Simulation summary

When a cadmium atom occupying a vanadium lattice site (Cd(V)) in CaV2O6 (#12) (1 out of 6) is calculated with LC-ωPBE, the calculated energy separation between the highest filled and lowest empty states is 4.790 eV, the total magnetic moment per cell is 3 Bohr magnetons and the largest single-site spin moment (m_max) is 1.184 Bohr magnetons.
When Ba5Mg4Ga (P4/mmm) is calculated with r²SCAN (remark: doubtful), the mean density of states in a window of roughly ±0.2 eV centred on EF is 0.753 states/eV per atom.
We ran LDA on a neutral La vacancy (next to 3 Bi and 3 Te) in La6Bi3SbTe2 (C2/m) (36-atom cell) and found that its mean density of states in a window of roughly ±0.4 eV centred on EF is 0.261 states/eV per atom.
When Mn2SnF6 (#162) is calculated with HSE, the calculated band-gap energy is 4.0 eV.